Computed values

Compound & Symmetry & Case & observed & Functional & Remark & Result \\
\hline
CsI$_4$ & P2$_1$/c, No. 14 & (0 0 1)-oriented surface, 20.4 Å film & - & TM & - & E$_{vac}$ − E$_{CBM}$ 3.52 eV \\
Bi$_2$PtSc$_6$ & P31m, No. 157 & neutral Bi interstitial (Bi$_\text{i}$), 27-atom cell & - & DFT-HSE06 & - & D(E) averaged from about 0.4 eV below to about 0.4 eV above E$_F$ 0.622 states/eV per atom \\
Al$_2$C & P$\bar{3}$m1, No. 164 & (11$\bar{2}$0)-oriented surface, 4.6 Å film & - & PET-OMat-S (machine-learned potential) & - & γ$_{surf}$ 1.90 J m⁻² \\
Cs2CuBrCl6 & I4/mmm & (100) surface, 3.7 Å film & - & DFT-r2SCAN & - & γ$_{surf}$ 0.14 J m⁻² \\
Cu$_2$Mg & P6$_3$/mmc, No. 194 & (10$\bar{1}$0)-oriented surface, 4.3 Å film & - & DFT-HSE06 & doubtful & work function Φ 3.63 eV \\
In2GaAs2Sb & I-4m2 & (100) surface, 4.3 Å film & - & DFT-r2SCAN & - & VBM depth below vacuum 4.91 eV \\
Ti$_2$HfGeO$_8$ & Cm, No. 8 & Zr substituting for Ti (Zr$_\text{Ti}$) (5-fold site), 1 in 6 & - & DFT-HSE06 & - & ΔE$_{sub}$ -0.91 eV \\
CaP4 & P21/c & (010) surface, 10.3 Å film & - & vdW-DF3-opt2 & - & VBM depth below vacuum 4.70 eV \\
TlLaSe$_2$ & R$\bar{3}$m, No. 166 & neutral Se-on-Tl antisite defect (Se$_\text{Tl}$), 28-atom cell, from the pure elements & - & DFT (LDA) & doubtful: it includes the strain energy of another functional's geometry & E$_{form}$ 3.15 eV \\
Ru$_3$Ta & C2/m, No. 12 & neutral Ta monovacancy (V$_\text{Ta}$), 32-atom cell & - & DFT-r2SCAN & - & average nearest-neighbor outward relaxation at the defect site -0.085 Å; largest displacement magnitude among host-lattice atoms 0.101 Å \\
hcp ruthenium & P6$_3$/mmc, No. 194 & Au at a substitutional site (Au$_\text{Ru}$), 1 in 36 & - & DFT-HSE06 & - & D(E) averaged from about 0.4 eV below to about 0.4 eV above E$_F$ 0.599 states/eV per atom \\
Fe$_{25}$Al$_2$ & I4/mmm, No. 139 & middle pair & - & DFT (LDA) & - & D(E) averaged from about 0.4 eV below to about 0.4 eV above E$_F$ 1.263 states/eV per atom; spin polarization ratio near the Fermi energy -4.89 %; cell spin magnetic moment 56.44 μ_B; maximum spin magnetic moment on a single atom 2.313 μ_B \\
AgTiF$_6$ & P$\bar{1}$, No. 2 & neutral F monovacancy (V$_\text{F}$) (site 1 of 3), 32-atom cell & - & SOGGA & doubtful: the moment doesn't fit the electron count, so bands are partly filled on this k-mesh & theoretical widest band gap in the vicinity of the Fermi level 2.684 eV; theoretical energy gap between occupied and unoccupied states 0.000 eV \\
Sc2Zr2O7 & C2/m & - & - & r2SCAN+rVV10 & doubtful: it includes the strain energy of another functional's geometry & formation enthalpy -3.70 eV per atom \\
ordered In$_{0.8}$Ga$_{0.2}$As$_{0.2}$Sb$_{0.8}$ & Imm2, No. 44 & (0 1 0)-oriented surface, 9.0 Å film & - & DFT-HSE06 & - & VBM depth below vacuum 4.88 eV \\
MgCa$_2$Sr$_2$ & I4/mmm, No. 139 & (1 1 0)-oriented surface, 11.7 Å film & - & DFT-PBEsol & - & work function Φ 2.74 eV \\
BiCr$_2$WO$_8$ & Cmmm, No. 65 & neutral W-on-Cr antisite defect (W$_\text{Cr}$), 24-atom cell & - & DFT-PBEsol & - & average nearest-neighbor outward relaxation at the defect site -0.033 Å; largest displacement magnitude among host-lattice atoms 0.116 Å \\
ZnRbP & P$\bar{6}$m2, No. 187 & Ge substituting for P (Ge$_\text{P}$), 1 in 12 & - & PBEsol+D3(BJ) & doubtful: it includes the strain energy of another functional's geometry & ΔE$_{sub}$ 1.71 eV \\
TlAsTe$_2$ & R3m, No. 160 & neutral Cu interstitial (Cu$_\text{i}$), 28-atom cell & - & DFT-r2SCAN & - & largest displacement magnitude among host-lattice atoms 0.747 Å \\
V2CSn MAX phase & P63/mmc & - & - & DFT-HSE06 & doubtful: it includes the strain energy of another functional's geometry & formation enthalpy -0.42 eV per atom \\
Al$_4$Ni$_2$Mn & R$\bar{3}$m, No. 166 & neutral Ni monovacancy (V$_\text{Ni}$), 28-atom cell & - & r2SCAN+rVV10 & - & D(E) averaged from about 0.4 eV below to about 0.4 eV above E$_F$ 0.391 states/eV per atom; spin polarization ratio near the Fermi energy -18.69 %; cell spin magnetic moment 12.42 μ_B; maximum spin magnetic moment on a single atom 3.374 μ_B \\
Al$_4$RhRu$_3$ & I4/mmm, No. 139 & (1 0 0)-oriented surface, 8.4 Å film & - & DFT-r2SCAN & - & D(E) averaged from about 0.2 eV below to about 0.2 eV above E$_F$ 0.667 states/eV per atom \\
21R-SiC & R3m & Bi substituting for Si (site 2 of 7), 4.76% Bi & undoped SiC (21R, R3m): band gap = 2.86 eV (4.2 K, indirect, exciton gap (exciton binding energy not added)) & MGGAC & doubtful & theoretical widest band gap in the vicinity of the Fermi level 2.187 eV \\
Pt$_3$PdNb$_4$Ge$_4$ & Pm, No. 6 & - & - & DFT-PBEsol & - & D(E) averaged from about 0.4 eV below to about 0.4 eV above E$_F$ 0.626 states/eV per atom; VRH shear modulus G 69.17 GPa; modulus of elasticity (Hill average) 187.1 GPa; highest Γ-point phonon frequency of the simulation cell 277.3 cm^-1; energy of mixing ΔE$_{mix}$ (reference states: NbPtGe and NbPdGe, both in space group Pnma) -3.373 meV per atom; ν$_H$ 0.352 \\
BiTe$_2$Br$_4$ & P$\bar{1}$, No. 2 & - & - & rVV10 & - & theoretical band-gap energy 0.81 eV \\
Al$_2$Ga$_2$Rh$_3$ & R$\bar{3}$m, No. 166 & (0001)-oriented surface, 20.2 Å film & - & HISS+SOC & doubtful: it includes the strain energy of another functional's geometry & γ$_{surf}$ 1.34 J m⁻² \\
Te$_2$O$_3$F$_2$ & P$\bar{1}$, No. 2 & P substituting for O (P$_\text{O}$) (site 3 of 3), 1 in 12 & - & mTASK & - & cell spin magnetic moment 1 μ_B; maximum spin magnetic moment on a single atom 0.455 μ_B \\
NbTa$_2$ZrN$_4$ & P4mm, No. 99 & (1 1 0)-oriented surface, 11.0 Å film & - & r2SCAN+D3(BJ)-ATM+SOC & doubtful: it includes the strain energy of another functional's geometry & γ$_{surf}$ 1.60 J m⁻² \\
Ga$_2$InP$_2$Sb & Imm2, No. 44 & (0 1 0)-oriented surface, 6.2 Å film & - & optB88-vdW & doubtful: it includes the strain energy of another functional's geometry & γ$_{surf}$ 0.71 J m⁻² \\
Cu$_4$NaS$_4$ & P$\bar{3}$m1, No. 164 & (11$\bar{2}$0)-oriented surface, 7.5 Å film & - & DFT-PBEsol & - & work function Φ 4.85 eV \\
Ba2ZnIn & - & (110) film, about 14 Å thick, with Sr for the outermost Ba & - & DFT-PBEsol & - & work function Φ 2.97 eV \\
BiLa$_3$S$_2$ & P$\bar{3}$m1, No. 164 & - & - & DFT-r2SCAN & - & formation enthalpy -2.02 eV per atom \\